{"formula": "InO", "sg": "I4/mmm, #139", "xc": "the study of doping limits (r²SCAN, against HSE06's band edges)", "n-type doping limit below the conduction-band bottom [eV]": -1.48, "p-type doping limit above the valence-band top [eV]": 0.67}
{"formula": "N2ScY", "sg": "R-3m, #166", "xc": "the study of doping limits (r²SCAN, against HSE06's band edges)", "n-type doping limit below the conduction-band bottom [eV]": -2.22, "p-type doping limit above the valence-band top [eV]": 0.02, "lower doping limit [eV]": -2.22}
{"formula": "O2Sc", "sg": "C2/m, #12", "xc": "the study of doping limits (r²SCAN, against HSE06's band edges)", "n-type doping limit below the conduction-band bottom [eV]": 2.45, "p-type doping limit above the valence-band top [eV]": 0.29}
{"formula": "Ag2HgGeTe3Se", "sg": "Cm", "xc": "the study of doping limits (r²SCAN+rVV10, against HSE06's band edges)", "n-type doping limit below the conduction-band bottom [eV]": 0.07, "p-type doping limit above the valence-band top [eV]": 0.06}
{"formula": "Ac6P5RbTe2", "sg": "R-3m, #166", "xc": "the study of doping limits (r²SCAN, against HSE06's band edges)", "n-type doping limit below the conduction-band bottom [eV]": -1.30}
{"formula": "GaIn3N4", "sg": "Pmn2_1, #31", "xc": "the study of doping limits (r²SCAN+rVV10, against HSE06's band edges)", "n-type doping limit below the conduction-band bottom [eV]": -2.40, "p-type doping limit above the valence-band top [eV]": 0.09}
{"formula": "CCsNO", "sg": "Ima2, #46", "xc": "the study of doping limits (r²SCAN, against HSE06's band edges)", "n-type doping limit below the conduction-band bottom [eV]": 1.56, "p-type doping limit above the valence-band top [eV]": 3.29}
{"formula": "As3Ga4P", "sg": "P-43m, #215", "xc": "the study of doping limits (r²SCAN, against HSE06's band edges)", "n-type doping limit below the conduction-band bottom [eV]": -0.14, "p-type doping limit above the valence-band top [eV]": -0.78}